DFT-PBEsol run on monoclinic Sn3PtSe7S (space group #8) finished: energy of mixing from Sn3PtS8 and Sn3PtSe8 in the R-3m structure = 2.990 meV/atom